Computed values

crystal; space group; case; theory; remark; result
diamond-cubic Ge; Fd-3m; Al on Ge's site next to N on Ge's site, at the measured lattice, charge 0, C3v symmetry, local vibrational mode: the highest of 4, shared by the defect's N and Al; r2SCAN; -; isotope shift of the harmonic wavenumber (¹⁵N in place of ¹⁴N at the defect's N) -13.6 cm-1
the reaction Al(C2H5)3* → Al(C2H5)2* + C2H5* on Al-terminated γ-TiAl(110) precovered with 8.8 CH3 per nm²; -; 1.37 nm² cell; harmonic transition-state theory on RPBE//rev-vdW-DF2; "the surface itself rearranges; the layer has a lower arrangement that the search missed; the search may have missed a lower arrangement of the layer; may include a further rebuilding of the surface; the layer is metastable; may be too fast, as any rise to the separated fragments isn't counted; the reactant is unbound in this method, so this means little"; "log10 of the forward rate constant in s⁻¹ (200 °C) -18.6; log10 of the forward rate constant in s⁻¹ (300 °C) -13.6; log10 of the forward rate constant in s⁻¹ (400 °C) -10.0"
O vacancy with added H near the interface of monoclinic HfO2(001) on amorphous SiO2; -; 0.8 Å from interface 2, on the monoclinic HfO2 side; HSE06; "one site in one model; the defect moves or rebonds away from this site; not checked against measurements"; binding energy (positive if bound) relative to a free H atom (charge +1 before and after) 3.73 eV
α-alumina; R-3c, no. 167; H–C defect pair (H_{i}–C_{Al}), lowest-energy configuration for each charge state; HSE06; "depends on the cell's size; not checked against measurements"; "relaxation volume (charge +2, Fermi level at the valence band top) 7.4 Å³; relaxation volume (charge +2, Fermi level at the conduction band bottom) 23.8 Å³; slope of the formation energy with tensile biaxial strain in the (001) plane (charge +2, Fermi level at the valence band top) 171 meV/%; slope of the formation energy with tensile strain under uniaxial stress along [100] (charge +2, Fermi level at the valence band top, minimum over orientations) 41 meV/%; slope of the formation energy with tensile strain under uniaxial stress along [100] (charge +2, Fermi level at the valence band top, maximum over orientations) 76 meV/%"
osmium; P6_3/mmc, no. 194; vacancy-assisted Pd migration, on the Os sublattice, in a pair with one Os vacancy; r2SCAN; not checked against measurements; "migration barrier (within the (001) plane) 3.19 eV; upper bound on the migration barrier (in all three dimensions) 3.36 eV; top of the highest hop in which the guest moves (above the lowest guest-vacancy pair) 2.15 eV; solute-vacancy binding energy (positive if they attract) 0.39 eV"
O vacancy with 2 neighboring O replaced by 2 N, near the a-ZrO2/a-Al2O3 interface; -; depth in a-Al2O3 = 0.1 Å, relative to interface 1; HISS; "one site in one model; a metastable level in HSE06; the defect moves or rebonds away from this site; includes a wider rearrangement of the stack; the same calculation in HSE06 missed its lab check"; transition level above valence band of amorphous ZrO2 (+1/0) 2.95 eV
free monolayer of h-BN; -; one impact of a neutral 35 eV Ar atom, incident along the normal, on a line that passes 0.71 Å from B at the top and 0.73 Å from N at the top, slab at 0 K, depths below the host's highest atom, negative above it; r2SCAN molecular dynamics; one trajectory, not a mean; "depth of the projectile (at 1 fs) -3.42 Å; depth of the projectile (at 6 fs) -2.77 Å; depth of the projectile (at 11 fs) -2.12 Å; depth of the projectile (at 16.4 fs) -1.48 Å; depth of the projectile (at 21.9 fs) -0.99 Å; depth of the projectile (at 25.6 fs) -0.80 Å"
Zn2SnO4; P4122; Sc on Sn's site; r2SCAN with HSE06 band edges + a polaron self-interaction correction; "less sure for a partly filled d or f shell; may be too deep; a charge may not be stable; the host's gap may be too narrow; this method missed its lab check"; "transition level above valence band (0/-1) 0.94 eV; transition level below conduction band (0/-1) 2.33 eV"
bixbyite Y2O3(111) fluorinated to 9.3 F nm⁻²; -; etch step *YF2 + *O + HF(g) + HF(g) → *YF2-F + *O-H + HF(g) (HF splitting its H-F bond over YF2 and O, with a second HF as the proton's relay), site Y initially bonded to O at 2.20, 2.22, 2.28, 2.33 Å and F at 2.29, 2.38 Å, 1.94 nm² cell; r2SCAN+rVV10; "not checked against measurements; the surface has many forms, and lower ones may exist"; "co-adsorption energy of both molecules before reaction (negative if bound) -1.36 eV; reaction energy (from the separated reactants to the separated products) -1.62 eV; reaction energy (from the separated reactants to the adsorbed products, before desorption) -2.45 eV; desorption energy of the gaseous product 0.82 eV"
4H-silicon carbide; -; interstitial Rh, 4H polytype, charge -1, atom: Si with 4 C at 1.86 to 2.00 Å and 1 Rh at 2.29 Å, 2.3 Å from the defect; r2SCAN ΔSCF; "such values missed their lab check; the frozen core may make Si's shifts 10 to 20% too large"; "core-level Si 2p binding-energy shift (relative to the same site in the perfect crystal) -0.48 eV; core-level Si 2p binding-energy shift (relative to the mean over Si's sites in the perfect crystal) -0.47 eV; initial-state part of the Si 2p shift (relative to the same site in the perfect crystal) -0.33 eV; final-state (screening) part of the Si 2p shift (relative to the same site in the perfect crystal) -0.15 eV"
aluminum nitride; -; Ge–Ga defect pair (Ge_{Al}–Ga_{Al}), charge 0, spin 1/2, about Cs symmetry, nucleus: Al with 4 N at 1.89 to 1.91 Å, 2.93 Å from the atom with the most spin, mean of 2 alike; DD-PBE0 on HSE06 geometries; this charge is never the stable one; "quadrupole coupling eQVzz/h of ²⁷Al -1.73 MHz; net spin on the atom (in its Voronoi cell) 0.031 electrons"
isolated W adatom on Al(111) with 25% Zn in the top layer; -; -; RPBE; "the same calculation in r2SCAN+rVV10 missed its lab check on metal adatoms; the adatom is metastable, as it's lower once it enters or rearranges the surface; the adatom is partly embedded, or the surface buckles under it; functionals disagree on its spin; the added element's arrangement is assumed"; adsorption energy from the free atom (negative if bound) -4.314 eV
reaction MoH2(EtCp)2* → MoH(EtCp)2* + H* on Mo(110) precovered with 9.1 NH per nm²; -; simulation cell of 1.75 nm² in the surface plane; optB88-vdW//rev-vdW-DF2; "the same calculation in rev-vdW-DF2 missed its lab check on clean surfaces' barriers; the layer rearranges into a higher form than its reference, and a lower one may exist; an adsorbate's ring lies on the surface, and has nearly left its metal; the layer has a lower arrangement that the search missed; the barrier may be far too high, as the path may not begin at the reactant's lowest pose"; activation barrier from the adsorbed reactant 0.42 eV
RuAl; Pm-3m; Ge migration by the vacancy mechanism, starting from Ge on Ru's site and a vacancy of Ru, whose lowest pair has Ge moved to Al's site; optB86b-vdW on r2SCAN geometries; "not checked against measurements; an upper bound; activation energies built on it missed their lab check"; "migration barrier (in all three dimensions) 2.26 eV; top of the highest hop in which the guest moves (above the lowest guest-vacancy pair) 1.62 eV"
bare InSb(110); -; neutral Sn atom on In's site, 1.80 nm² slab cell; RPBE//r2SCAN+rVV10; r2SCAN+rVV10 missed its lab check; "segregation energy from the sixth atomic layer to the top atomic layer (negative if favourable) -0.31 eV; segregation energy from the sixth atomic layer to the second atomic layer (negative if favourable) 0.00 eV; segregation energy from the sixth atomic layer to the third atomic layer (negative if favourable) -0.07 eV; segregation energy from the sixth atomic layer to the fourth atomic layer (negative if favourable) -0.01 eV"
CH4 adsorbed on fluorinated anatase TiO2(001) with 4.7 terminal F per nm²; -; molecularly adsorbed at 0.78 per nm²; r2SCAN+rVV10; the real surface's reconstruction is left out; "net Bader charge on the adsorbate 0.01 e; vacuum level shift on adsorption -0.08 eV"
AlSb; F-43m; interstitial Mn; r2SCAN+rVV10 with HSE06 band edges; "a lower state may be missing; the guest may have taken a host atom's site; spin-orbit coupling matters here, and is left out; less sure for a partly filled d or f shell"; "transition level above valence band (+1/-1) 1.32 eV; transition level below conduction band (+1/-1) 0.44 eV"
tetragonal (P42/nmc) Hf0.5Zr0.5O2 with Tm on 6.25% of the cation sites and compensating vacancies on 1.56% of the O sites; -; stress-free, one quasi-random Hf15Zr15Tm2O63 cell; PBEsol; the same calculation in r2SCAN+rVV10 missed its lab check; energy relative to the polar Pca21 phase 19.6 meV per formula unit
amorphous indium gallium oxide with an atomic In:Ga ratio of 1:1; -; "In atom (bonded to 5 O; 2.80 Å from the defect) at interstitial H (charge +1; as a hydroxyl; nearest metals Ga at 2.4 Å, Ga at 2.4 Å, In at 2.8 Å, In at 2.9 Å and Ga at 3.0 Å)"; r2SCAN; "such values missed their lab check, which had only other elements; a learned potential made the glass; includes a lasting rearrangement of the glass"; "quadrupole coupling C_Q of ¹¹⁵In 127 MHz; field-gradient asymmetry η 0.81"
monoclinic hafnium oxide; P2_1/c, no. 14; N–Zr defect pair (N_{i}–Zr_{Hf}), in the q = +1 charge state; r2SCAN; such values missed their lab check, which had only other elements; "initial-state Hf 4f binding-energy shift from the perfect crystal (one atom 3.1 Å from the defect's centre) 0.40 eV; initial-state Hf 4f binding-energy shift from the perfect crystal (one atom 3.3 Å from the defect's centre) 0.39 eV; initial-state Hf 4f binding-energy shift from the perfect crystal (one atom 3.4 Å from the defect's centre) 0.40 eV; initial-state Hf 4f binding-energy shift from the perfect crystal (one atom 3.5 Å from the defect's centre) 0.19 eV"
Er-doped polar orthorhombic ZrO2 (Pca2₁) with Er on 6.25% of cation sites and charge-compensating vacancies on 1.56% of O sites; -; ε = +2% (biaxial), (111) film, Zr30Er2O63 SQS supercell, uniform P reversal along the tetragonal-mediated path; LDA; not checked against measurements; "switching barrier 19.1 meV per formula unit; energy of the reversed state relative to the start, with the dopants left in place 9.2 meV per formula unit; spontaneous polarization (half the charge switched along c) 45.3 μC/cm²"
the gas-phase protolysis Cu(acac)2 + H2O2 → Cu(acac)(OOH) + Hacac; -; Hacac: acetylacetone (enol), acac: acetylacetonate; r2SCAN-D4//ωB97X-D3(BJ); the same calculation in ωB97M-V missed its lab check on transition metals' reaction enthalpies; reaction enthalpy at 298 K 68.6 kJ/mol
one N atom on defective freestanding ML 1H-WS2 (single S vacancy in the top plane); -; -; rev-vdW-DF2 on r2SCAN+rVV10 geometries; "r2SCAN+rVV10 missed the one such barrier measured; a lower path may be missing; the atom probably desorbs more easily than it passes; partly strain, at r2SCAN+rVV10's lattice constant"; "barrier to pass through the sheet from where it lands (from above) 7.36 eV; barrier to pass through the sheet from where it lands (from below) 2.17 eV"
α-cristobalite SiO2(101) with 4.9 single silanols per nm²; -; "W atom (in F4H3N2W; bonded to 4 F and 2 N, and to O of the surface) of the adsorbed product of the step O-WF5* + N2H4 → O-WF4(NHNH2)* + HF (earlier: WF6 binds at O-H and loses F as HF), coverage 0.61 per nm²"; PBEsol ΔSCF on r2SCAN+rVV10 geometries; "its lab check passed, but had no case like this; its calibration, in a metal, may not carry over; the product may have lower forms; less sure, as electrons probably drifted into a level that the hole pulls down; functionals disagree widely; less sure for a transition metal in a compound"; core-level W 4f7/2 binding energy (from the vacuum level of the adsorbate-free surface, calibrated to one measured line) 41.95 eV
Hf(CpH)(NH2)Cp adsorbed on Hf/N-terminated HfN(100); -; -; rev-vdW-DF2; -; "net Bader charge on the adsorbate -0.51 e; work function change on adsorption (one adsorbate per 1.54 nm²) 0.03 eV; highest harmonic wavenumber of the adsorbate 3441 cm-1"
ordered AlSb0.125As0.875; F-43m, no. 216; Rh substituting for Al, site 16e of an ordered alloy, neighbours 3×As and 1×Sb, ⟨d⟩ = 2.49 Å; HSE06; -; "zero phonon line (hole capture at charge -1) 1.13 eV; relaxation energy (hole capture at charge -1) 0.16 eV; mean phonon energy (hole capture at charge -1) 34 meV; lower bound on the Huang Rhys factor (hole capture at charge -1) 4.7; classical barrier to nonradiative capture (hole capture at charge -1) 1.49 eV; emission peak if radiative (hole capture at charge -1) 0.97 eV"
Sc-on-Hf substitutional defect near the amorphous HfO2/amorphous InGaZn4O7 heterointerface; -; within a-HfO2, 0.7 Å beyond interface 1, first shell of 5 O; TASK; "one site in one model; involves a charge at which the stack's own anions bond to each other; the same calculation in HSE06 missed its lab check"; effective correlation energy U (charge 0) 0.04 eV
β-Si3N4(0001) covered with NH2 (6.0 nm⁻²) and NH (6.0 nm⁻²); -; "band of the C-C stretch of CH2 bonded to two C (mixed with the bend of CH bonded to two C and Ru; C-C stretch of CH bonded to two C and Ru; one mode per cell) at the reacting site after the step Ru(chd)(CO)3 → Ru(chd)(CO)2* + CO (chd = 1,3-cyclohexadiene), lateral cell size 1.5 nm²"; PBEsol; "such values missed their lab check in r2SCAN+rVV10; the product may have lower forms"; harmonic wavenumber 874 cm-1
amorphous indium gallium oxide with an atomic In:Ga ratio of 2:1; -; "Ga atom (bonded to 4 O; 3.61 Å from the defect) (the higher in coupling of 2 such) at an O vacancy holding two H (charge +2; as one H on metal and a hydroxyl; the missing O was bonded to 4 In; nearest metals In at 2.1 Å, In at 2.2 Å, In at 2.5 Å, In at 2.6 Å and Ga at 3.6 Å)"; r2SCAN; "such values missed their lab check; a learned potential made the glass"; "quadrupole coupling C_Q of ⁷¹Ga 23.1 MHz; field-gradient asymmetry η 0.15"
Al3Hf; I4/mmm, no. 139; freestanding 1.17-nm-thick (112)-oriented thin film, D0₂₂ (tI8) structure, thickness 5 atomic layers; RPBE on rescaled r2SCAN geometries; this method missed its lab check on elements' work functions; work function 3.91 eV
gas-phase silylation reaction Al(CH3)3 + Si2Cl6 → Al(SiCl3)(CH3)2 + SiCl3CH3; -; -; ωB97M-V//ωB97X-D3(BJ); not checked against measurements; activation enthalpy at 298 K (from separated reactants, singlet path) 83.8 kJ/mol
amorphous gallium zinc oxide with an atomic Ga:Zn ratio of 1:1; -; "Ga atom (bonded to 4 O; 2.86 Å from the defect) at an O vacancy holding two H (charge +2; as one H on metal and a hydroxyl; the missing O was bonded to 2 Ga and 1 Zn; nearest metals Ga at 1.8 Å, Zn at 2.2 Å, Ga at 2.9 Å, Zn at 3.1 Å and Ga at 3.2 Å)"; r2SCAN; "such values missed their lab check; a learned potential made the glass"; "quadrupole coupling C_Q of ⁷¹Ga -25.7 MHz; field-gradient asymmetry η 0.82"